{"compound": "ordered Mg0.5Zn0.5O", "space_group": "P4/mmm", "system": "at 5 GPa", "method": "r2SCAN", "average volume per atom [Å^3/atom]": 9.3}
{"compound": "Al3B2As5", "space_group": "Imm2", "method": "PBEsol", "average volume per atom [Å^3/atom]": 18.8}
{"compound": "Al4P3Bi", "space_group": "R3m", "method": "PET-MAD-S 1.6 (machine-learned potential)", "average volume per atom [Å^3/atom]": 23.0}
{"compound": "VGeAs", "space_group": "I4mm", "method": "HSE06", "average volume per atom [Å^3/atom]": 14.3}
{"compound": "Na3Li3TePo2", "space_group": "Imm2", "system": "+0.75% uniaxial strain along [001]", "method": "r2SCAN", "average volume per atom [Å^3/atom]": 29.6}
{"compound": "ordered Ba0.5Ca1.5Zn", "space_group": "P4mm", "method": "r2SCAN", "average volume per atom [Å^3/atom]": 33.0}
{"compound": "Ti2Al2CN", "space_group": "Imm2", "method": "HSE06", "average volume per atom [Å^3/atom]": 12.1}
{"compound": "La2Zr2O5S2", "space_group": "I4/mmm", "system": "at 6 GPa", "method": "PBEsol", "average volume per atom [Å^3/atom]": 16.8}
{"compound": "SrPbCdO2Cl2", "space_group": "Cm", "method": "r2SCAN", "average volume per atom [Å^3/atom]": 21.6}
{"compound": "KRhTe2", "space_group": "R-3m", "method": "PBEsol", "average volume per atom [Å^3/atom]": 27.4}
{"compound": "VRuCoPt", "space_group": "P-1", "method": "PBEsol", "average volume per atom [Å^3/atom]": 12.7}
{"compound": "MoRuP", "space_group": "P-62m", "method": "PET-OMat-S (machine-learned potential)", "average volume per atom [Å^3/atom]": 13.7}
{"compound": "InAl2BP4", "space_group": "R3m", "system": "at 16 GPa", "method": "PBEsol", "average volume per atom [Å^3/atom]": 16.7}
{"compound": "Ge5Si2C", "space_group": "Cmm2", "system": "at 16 GPa", "method": "r2SCAN", "average volume per atom [Å^3/atom]": 16.6}
{"compound": "YZrZnCd", "space_group": "I4/mmm", "method": "PBEsol", "average volume per atom [Å^3/atom]": 21.3}
{"compound": "Nb2InC", "space_group": "R3m", "method": "r2SCAN", "average volume per atom [Å^3/atom]": 15.8}